First-principles data

Compound; System; Functional; Remark; Initial-state O 1s binding-energy shift (relative to its element's mean in the defect-free film) [eV]; Initial-state O 1s binding-energy shift (relative to the same atom without the defect) [eV]
amorphous indium gallium zinc oxide with an atomic ratio of In:Ga:Zn = 1:1:4; "O atom (bonded to 3 Zn; to 1 In and 3 Zn without the defect; 1.59 Å from the defect) at interstitial H (charge -1; as a hydroxyl; nearest metals In at 2.5 Å, Zn at 2.7 Å, Zn at 2.7 Å, Zn at 2.7 Å and Zn at 2.7 Å)"; r2SCAN meta-GGA; "not checked against measurements; a learned potential made the glass; metals trap two of the electrons, and in HSE06 such forms are almost never as stable as charge +1; includes a lasting rearrangement of the glass; without the cell's charged background, about 0.2 eV higher per unit of positive charge; with the core hole its sign may differ"; -0.52; -0.96
InGaZnO4 in the amorphous state; "O atom (bonded to 2 In, 1 Ga and 1 Zn; 3.61 Å from the defect) at an O vacancy holding one H (charge +1; as H on metal; the missing O was bonded to 3 In and 1 Ga; nearest metals Ga at 1.9 Å, In at 2.2 Å, In at 2.4 Å, In at 2.6 Å and Ga at 3.6 Å)"; r2SCAN meta-GGA; "not checked against measurements; a learned potential made the glass; without the cell's charged background, about 0.2 eV higher per unit of positive charge; with the core hole its sign may differ"; 0.05; 0.10
amorphous indium gallium zinc oxide with an atomic ratio of In:Ga:Zn = 3:1:2; "O atom (bonded to 3 In; 2.48 Å from the defect) at an O vacancy (charge +2; the missing O was bonded to 3 In and 1 Zn; nearest metals In at 2.4 Å, In at 2.4 Å, In at 2.4 Å, Zn at 2.9 Å and In at 3.2 Å)"; r2SCAN meta-GGA; "not checked against measurements; a learned potential made the glass; without the cell's charged background, about 0.2 eV higher per unit of positive charge; with the core hole its sign may differ"; 0.02; 0.73
amorphous In-Zn oxide (In:Zn = 2:1); "O atom (bonded to 3 In and 1 Zn; 2.97 Å from the defect) at an O vacancy (charge +2; the missing O was bonded to 3 In; nearest metals In at 2.2 Å, In at 2.4 Å, In at 2.6 Å, In at 3.2 Å and Zn at 3.3 Å)"; r2SCAN meta-GGA; "not checked against measurements; a learned potential made the glass; without the cell's charged background, about 0.2 eV higher per unit of positive charge; with the core hole its sign may differ"; 0.00; 0.17
amorphous indium gallium oxide with an atomic In:Ga ratio of 1:1; "O atom (bonded to 4 In; 2.92 Å from the defect) at an O vacancy (charge +2; the missing O was bonded to 1 In and 2 Ga; nearest metals Ga at 1.8 Å, In at 2.3 Å, Ga at 2.7 Å, Ga at 2.8 Å and In at 3.2 Å)"; r2SCAN meta-GGA; "not checked against measurements; a learned potential made the glass; includes a lasting rearrangement of the glass; without the cell's charged background, about 0.2 eV higher per unit of positive charge; with the core hole its sign may differ"; 0.39; 0.04
amorphous In-Ga-Zn oxide (In:Ga:Zn = 4:1:1); "O atom (bonded to 4 In; 3.24 Å from the defect) at an O vacancy holding two H (charge +2; as one H on metal and a hydroxyl; the missing O was bonded to 4 In; nearest metals In at 2.1 Å, In at 2.2 Å, In at 2.3 Å, In at 2.7 Å and In at 3.6 Å)"; r2SCAN meta-GGA; "not checked against measurements; a learned potential made the glass; includes a lasting rearrangement of the glass; without the cell's charged background, about 0.2 eV higher per unit of positive charge; with the core hole its sign may differ"; 0.19; 0.36
amorphous In-Zn oxide (In:Zn = 1:1); "O atom (bonded to 2 In and 3 Zn; 3.38 Å from the defect) at an O vacancy (charge 0; the missing O was bonded to 2 In and 1 Zn; nearest metals Zn at 1.7 Å, In at 1.7 Å, In at 2.1 Å, In at 3.2 Å and In at 3.4 Å)"; r2SCAN meta-GGA; "not checked against measurements; a learned potential made the glass; with the core hole its sign may differ"; 0.09; 0.05
amorphous indium gallium zinc oxide with an atomic ratio of In:Ga:Zn = 1:1:2; "O atom (bonded to 1 In, 1 Ga and 1 Zn; 3.56 Å from the defect) at an O vacancy holding one H (charge -1; as H on metal; the missing O was bonded to 2 Ga and 1 Zn; nearest metals In at 1.8 Å, Zn at 2.1 Å, Ga at 2.7 Å, In at 3.0 Å and Ga at 3.1 Å)"; r2SCAN meta-GGA; "not checked against measurements; a learned potential made the glass; it may ionize in a larger cell; metals trap two of the electrons, and in HSE06 such forms are almost never as stable as charge +1; without the cell's charged background, about 0.2 eV higher per unit of positive charge; with the core hole its sign may differ"; -0.38; 0.07
amorphous indium gallium oxide with an atomic In:Ga ratio of 3:1; "O atom (bonded to 2 In and 1 Ga; 2.53 Å from the defect) at interstitial H (charge -1; as a hydroxyl; nearest metals In at 2.6 Å, In at 2.6 Å, In at 3.2 Å, Ga at 3.2 Å and In at 3.3 Å)"; r2SCAN meta-GGA; "not checked against measurements; a learned potential made the glass; it may ionize in a larger cell; metals trap two of the electrons, and in HSE06 such forms are almost never as stable as charge +1; without the cell's charged background, about 0.2 eV higher per unit of positive charge; with the core hole its sign may differ"; -0.44; 0.13
amorphous indium gallium zinc oxide with an atomic ratio of In:Ga:Zn = 1:3:2; "O atom (bonded to 1 In, 2 Ga and 1 Zn; to 2 In and 2 Ga without the defect; 3.39 Å from the defect) at an O vacancy (charge +2; the missing O was bonded to 1 In, 1 Ga and 1 Zn; nearest metals Zn at 2.4 Å, In at 2.5 Å, Ga at 2.8 Å, Zn at 3.1 Å and Zn at 3.3 Å)"; r2SCAN meta-GGA; "not checked against measurements; a learned potential made the glass; without the cell's charged background, about 0.2 eV higher per unit of positive charge; with the core hole its sign may differ"; 0.60; 0.18
amorphous In-Ga-Zn oxide (In:Ga:Zn = 10:1:1); "O atom (bonded to 4 In; 3.53 Å from the defect) at an O vacancy (charge 0; the missing O was bonded to 3 In; nearest metals In at 1.7 Å, In at 2.1 Å, In at 2.1 Å, In at 3.1 Å and In at 3.6 Å)"; r2SCAN meta-GGA; "not checked against measurements; a learned potential made the glass; with the core hole its sign may differ"; -0.25; -0.03
amorphous indium gallium zinc oxide with an atomic ratio of In:Ga:Zn = 4:2:3; "O atom (bonded to 2 In, 1 Ga and 1 Zn; 3.36 Å from the defect) at interstitial H (charge +1; as a hydroxyl; nearest metals Zn at 2.5 Å, Zn at 2.7 Å, Zn at 2.8 Å, In at 2.9 Å and Ga at 3.6 Å)"; r2SCAN meta-GGA; "not checked against measurements; a learned potential made the glass; without the cell's charged background, about 0.2 eV higher per unit of positive charge; with the core hole its sign may differ"; 0.06; 0.07